First-principles data

[rev-vdW-DF2] adsorbed OH on Ir(111) bearing 1.9 preadsorbed 1,1,1,5,5,5-hexafluoroacetylacetonate (hfac) groups per nm², 1.61 nm² cell, hfac: hexafluoroacetylacetonate (remark: this method missed its lab check on clean surfaces; the layer rearranges into a higher form than its reference, and a lower one may exist; the clean surface's cell may differ in width): change in E_ads with respect to the pristine surface (positive = less strongly bound) = -0.07 eV
[rev-vdW-DF2] SiH(CH3)3 on acac-precovered Mo(110) (2.3 acac/nm²), 1.75 nm² cell, acac: acetylacetonate (remark: this method missed its lab check on clean surfaces; an adsorbed state may be short-lived; it may split as it lands; the layer has a lower arrangement that the search missed; the clean surface's cell may differ in width): change in E_ads with respect to the pristine surface (positive = less strongly bound) = -0.02 eV
[optB88-vdW//rev-vdW-DF2] HI/Si-terminated Mo3Si(110) with an I precoverage of 5.9 nm⁻², A = 1.35 nm² (remark: the same calculation in rev-vdW-DF2 missed its lab check on clean surfaces; an adsorbed state may be short-lived; it binds differently on the clean surface): change in E_ads with respect to the pristine surface (positive = less strongly bound) = 0.28 eV
[r2SCAN+rVV10//rev-vdW-DF2] RuCl2(CO)3 adsorbed on Ru(0001) precovered with 23.6 B per nm², 1.02 nm² cell (remark: the same calculation in rev-vdW-DF2 missed its lab check on clean surfaces; the surface itself rearranges; an adsorbed state may be short-lived; it may split as it lands; the layer has a lower arrangement that the search missed; the search may have missed a lower arrangement of the layer): change in E_ads with respect to the pristine surface (positive = less strongly bound) = 2.65 eV
[RPBE//rev-vdW-DF2] SiH2CH3 adsorbed on Si-terminated CoSi2(111) precovered with 3.4 (EtCp) per nm², 1.49 nm² cell (remark: the same calculation in rev-vdW-DF2 missed its lab check on clean surfaces; the layer has a lower arrangement that the search missed; the clean surface's cell may differ in width): change in E_ads with respect to the pristine surface (positive = less strongly bound) = 0.52 eV
[optB88-vdW//rev-vdW-DF2] SiH2Cl adsorbed on Co/Si-terminated CoSi(100) precovered with 1.9 (EtCp) per nm², A = 1.56 nm² (remark: the same calculation in rev-vdW-DF2 missed its lab check on clean surfaces; the clean surface's cell may differ in width): change in E_ads with respect to the pristine surface (positive = less strongly bound) = 0.07 eV
[rev-vdW-DF2] Si2Cl6 adsorbed on Si-terminated tetragonal MoSi2(112) precovered with 2.4 (CH3)3CN per nm², 1.65 nm² cell (remark: this method missed its lab check on clean surfaces; the clean surface's cell may differ in width): change in E_ads with respect to the pristine surface (positive = less strongly bound) = 0.06 eV
[optB88-vdW//rev-vdW-DF2] RhH(PF3)4(ads) on NH-precovered Rh(111) with a NH areal density of 5.7 × 10^14 cm⁻², A = 1.57 nm² (remark: the same calculation in rev-vdW-DF2 missed its lab check on clean surfaces; an adsorbed state may be short-lived; it binds differently on the clean surface): change in E_ads with respect to the pristine surface (positive = less strongly bound) = 0.18 eV
[r2SCAN+rVV10//rev-vdW-DF2] H adatom on H-precovered (11.2 per nm²), Al-terminated RuAl(100), A = 1.61 nm² (remark: the same calculation in rev-vdW-DF2 missed its lab check on clean surfaces; the clean surface's cell may differ in width): change in E_ads with respect to the pristine surface (positive = less strongly bound) = -0.05 eV
[optB88-vdW//rev-vdW-DF2] SiH4 on Cl-precovered (7.2 Cl/nm²) Ru/Si-terminated CsCl-type RuSi(110), A = 0.97 nm² (remark: the same calculation in rev-vdW-DF2 missed its lab check on clean surfaces; the surface itself rearranges; the layer rearranges into a higher form than its reference, and a lower one may exist; an adsorbed state may be short-lived; it may split as it lands): change in E_ads with respect to the pristine surface (positive = less strongly bound) = 0.39 eV
[RPBE//rev-vdW-DF2] adsorbed Ni(CO)4 on NiSi(111) (mixed Ni/Si termination, Cl precoverage 5.2 nm⁻²), A = 1.16 nm² (remark: the same calculation in rev-vdW-DF2 missed its lab check on clean surfaces; an adsorbed state may be short-lived; it binds differently on the clean surface): change in E_ads with respect to the pristine surface (positive = less strongly bound) = -0.27 eV
[r2SCAN+rVV10//rev-vdW-DF2] Al(CH3)2Cl on Al/Sc-terminated Al3Sc(111) with preadsorbed Cp (3.0 nm⁻²), A = 2.03 nm² (remark: the same calculation in rev-vdW-DF2 missed its lab check on clean surfaces; the surface itself rearranges; an adsorbed state may be short-lived; may include a further rebuilding of the surface; the clean surface's cell may differ in width): change in E_ads with respect to the pristine surface (positive = less strongly bound) = 0.57 eV
[r2SCAN+rVV10//rev-vdW-DF2] SiH2I on δ-Ni2Si(100) in the b < a < c setting, Ni-terminated, precovered with Cl (5.7 nm⁻²), A = 1.05 nm² (remark: the same calculation in rev-vdW-DF2 missed its lab check on clean surfaces; a pose with a barely broken bond is lower; an adsorbed state may be short-lived): change in E_ads with respect to the pristine surface (positive = less strongly bound) = 0.63 eV